r2SCAN+rVV10 run on Ca/W co-substituted Pca2₁ ZrO2 (Ca on 3.12% of cation sites, W on 3.12% of cation sites), stress-free, one quasi-random Zr30CaWO64 cell, lowest unconstrained path found for polarization reversal in 32 formula units finished: volume per cation at the transition state = 34.25 Å3, calculated E_gap (at the transition state) = 3.30 eV
RPBE//r2SCAN+rVV10 run on fluorinated (-111) surface of monoclinic ZrO2 with 18.0 F atoms per nm², reaction Zr(NH2)3* + F* → Zr vacancy + ZrF(NH2)3(g) at a top Zr atom (originally bonded to 6 F; already out on the surface, 6.4 Å from its lattice site), in a rebuilt form of the surface, 1.33 nm² cell (remark: not checked against measurements; includes a rearrangement of the surface; the surface has many rebuilt forms, and lower ones may exist; the surface is metastable, as it has a lower form) finished: energy cost of releasing the etch product from the surface into the gas phase = 1.13 eV
rev-vdW-DF2 run on loss of one H atom from adsorbed SiH4 to the Ru(10-15) surface, leaving SiH3* and H*, at an oxygen precoverage of 8.9 atoms per nm², 1.35 nm² cell (remark: this method missed its lab check on clean surfaces' barriers; the layer rearranges into a higher form than its reference, and a lower one may exist; it may split as it lands; the search may have missed a lower arrangement of the layer; the saddle is mainly another motion than the bond's breaking) finished: forward activation barrier from the adsorbed reactant = 0.20 eV
LAK with a full core hole on r2SCAN geometries run on In-Ga-Zn oxide (amorphous, 1:1:2 metal atomic ratio), O atom (of a hydroxyl; neighbours Zn at 1.97 Å (which has 4 O), Zn at 2.00 Å (4 O), Zn at 2.38 Å (4 O); H at 0.982 Å; 0.98 Å from the defect) at interstitial H (charge +1; as a hydroxyl; nearest metals Zn at 2.3 Å, Zn at 2.4 Å, Ga at 2.8 Å, Zn at 3.1 Å and Ga at 3.2 Å) (remark: such values missed their lab check; a learned potential made the glass) finished: O K-edge XAS onset shift vs. the same atom in the defect-free structure = 1.68 eV, O K-edge XAS centroid shift vs. the same atom in the defect-free structure = 0.78 eV
PBEsol ΔSCF on r2SCAN+rVV10 geometries run on clean Ta(110) surface, surface Ta atom (bonded to 10 Ta, and to F of the adsorbate; 0.1 Å above the adsorbate-free surface's top heavy atom; one of 5 alike) beside reacted SF6 (split into FS (on Ta) and 5 × F (on Ta)), coverage 0.81 per nm² (remark: its lab check passed, but had no case like this; other products may be lower) finished: Ta 4f7/2 binding energy (referenced to the Fermi level, calibrated to one measured line) = 22.22 eV, ΔEB(Ta 4f7/2) relative to the substrate line = 0.65 eV
r2SCAN+rVV10 with HSE06 band edges run on GaAlSb2 (P-4m2), Er on Ga's site, an ordered alloy, in the growth that favours it most, with chemical potentials relative to the elements of -2.23 eV for Er and 0 eV for Ga (remark: the defect may not keep this charge in a larger cell; the guest's 4f shell is frozen; not checked against measurements) finished: charge-state -1 formation energy (EF at the VB maximum) = 3.77 eV
r2SCAN ΔSCF on HSE06 geometries run on Si3N4/Al0.25Ga0.75N (polar faces), N atom (bonded to 2 Si at 1.74 to 1.75 Å and 1 Al at 1.90 Å; 0.0 Å from the defect's centre; 1.1 Å into the amorphous Si3N4 from the interface at the metal face (0001) of Al0.25Ga0.75N) at an N dangling bond (backed by two Si and one Al) (charge -1; 1.1 Å into the amorphous Si3N4 from the interface at the metal face (0001) of Al0.25Ga0.75N) in a stack (remark: atoms' shifts narrowly missed their lab check; one small model of the interface) finished: N 1s CLS vs. the same atom with the defect absent = -2.63 eV
ωB97M-V/SMD//B3LYP-D4 run on Hf–O bond cleavage in Hf(OH)3-OHf(OH)3 (a cluster model of HfO2) by H2O2 in aqueous solution with the reagent's O–O bond left intact, 3 further explicit waters, etchant at 1 mol/L, a path on which the metal first binds the new group (remark: this method missed its lab check; in ωB97M-V/SMD it lies below a neighboring minimum, so is no barrier from that side; includes the metal's uptake of water; the metal may hold too few waters; forms with a further bridge, which can be much lower, were left out) finished: Gibbs free energy change from the isolated reactants to the second transition state (hydrogen transfer) at 25 °C = -107.2 kJ/mol, G(TS3, H transfer) − G(isolated reactants) at 25 °C = -126.0 kJ/mol